Task: estimate the rev-vdW-DF2//r2SCAN+rVV10 result for the reaction Si-H* + MoCp2H2 → Si-MoH(C5H5)2* + H2 (MoCp2H2 = bis(cyclopentadienyl)dihydridomolybdenum) on Si(100)-(2×1):H with one H per dimer atom (1.18 nm² cell) (remark: not checked against measurements).
Answer: reaction energy (from the separated reactants to the adsorbed products) -0.82 eV, reaction energy (from the separated reactants to the separated products) -0.75 eV and desorption energy of the gaseous product 0.07 eV

Task: estimate the RPBE//rev-vdW-DF2 result for the reaction Ni(dmap)2* → Ni(CH3N(CH3)CH2C(CH3)O)(dmap)* + H* on Al/Ni-terminated NiAl(110) (dmap: 1-dimethylamino-2-propoxide) (remark: this method puts whole depositions too far uphill).
Answer: reaction energy (each species adsorbed separately) 0.15 eV

Q: What does optB88-vdW//rev-vdW-DF2 give for the reaction Mo(N(CH3)2)* + O* → Mo(CH3NCH2)* + OH* on Mo(321) (remark: this method puts whole depositions too far uphill)?
A: The reaction energy (each species adsorbed separately) is 0.10 eV.

Task: estimate the HSE06-D3(BJ)//r2SCAN+rVV10 result for the reaction CH3* + H* → CH2* + H2(g) (elimination from an adsorbed fragment; the group's H leaves with the other site's H, and its C atom bonds to that site) at an atom of a step's edge and a top atom bonded to it (Si-CH3 and C-H) on 4H-SiC(000-1) with single-bilayer steps and hydrogen passivation everywhere but the reaction site (2.62 nm² cell) (remark: not checked against measurements).
Answer: reaction energy (to the separated products) 3.35 eV, reaction energy (to the adsorbed products, before desorption) 3.26 eV and desorption energy of the gaseous product 0.09 eV

Q: What does r2SCAN+rVV10//rev-vdW-DF2 give for bond scission in COH* to give OH* and C* on a β-Mo₂N(001) slab terminated by Mo and N atoms (remark: not checked against measurements)?
A: The reaction energy (each species adsorbed separately) is -1.50 eV.

Q: What does optB88-vdW//r2SCAN+rVV10 give for the reaction MoO2Cl2 → MoO2Cl* + Cl* on bare W(110) (1.13 nm² cell) (remark: not checked against measurements)?
A: The reaction energy (from the separated reactants to the adsorbed products, with the surface annealed) is -4.90 eV.

Task: estimate the ωB97M-V//r2SCAN+rVV10 result for the reaction [C2H2N3]* + Mo(CO)6 → [C2H2N3]Mo(CO)5* + CO at a full inhibitor layer of 1,2,4-triazole (bound by triazole + OH* → C2H2N3* + H2O; 3.4 per nm²), less one molecule per cell, on amorphous SiO2 with 4.1 OH per nm² (1.45 nm² cell) (remark: not checked against measurements; one patch of a glass that a learned potential made; the slab has a lower form).
Answer: reaction energy (from the separated reactants to the adsorbed products) -0.20 eV and reaction energy (from the separated reactants to the separated products) 0.13 eV

Task: estimate the r2SCAN+rVV10//rev-vdW-DF2 result for the dissociation of adsorbed CH₂CHCH₂ into adsorbed CH₂CHCH and H on Ir(111) (remark: not checked against measurements).
Answer: reaction energy (each species adsorbed separately) -0.18 eV

Q: What does rev-vdW-DF2//r2SCAN+rVV10 give for the reaction MoCl5 → MoCl4* + Cl* at a full inhibitor layer of butylphosphonic acid (bound by BuPO3H2 → PC4H10O3* + ½ H2; 5.4 per nm²), less one molecule per cell, on bare Cu(111) surface (1.48 nm² cell) (remark: not checked against measurements; the inhibitors move aside, over an unknown barrier; the reference layer relaxed to a lower form)?
A: The reaction energy (from the separated reactants to the adsorbed products) is -0.64 eV.

Q: What does rev-vdW-DF2//r2SCAN+rVV10 give for the reaction O-H* + Hf(NMe2)4 → O-Hf(NMe2)3* + HNMe2 (Hf(NMe2)4 = tetrakis(dimethylamido)hafnium) at a full inhibitor layer of ethanethiol (bound by EtSH + OH* → C2H5S* + H2O; 3.3 per nm²), less one molecule per cell, on OH-terminated amorphous HfO₂ (6.7 OH nm⁻²) (1.19 nm² cell) (remark: not checked against measurements; one patch of a glass that a learned potential made)?
A: The reaction energy (from the separated reactants to the adsorbed products) is -1.56 eV.

Task: estimate the r2SCAN+rVV10//rev-vdW-DF2 result for the reaction Ti(N(CH3)2)CpN* + H* → TiCpN* + HN(CH3)2* on N/Ti-terminated TiN(100) (remark: this method puts whole depositions too far uphill).
Answer: reaction energy (each species adsorbed separately) 0.84 eV

Q: What does RPBE//rev-vdW-DF2 give for the reaction Al(C2H5)(EtCp)* → Al(EtCp)* + C2H5* on Al/Ir-terminated IrAl(110) (remark: this method puts whole depositions too far uphill)?
A: The reaction energy (each species adsorbed separately) is -0.32 eV.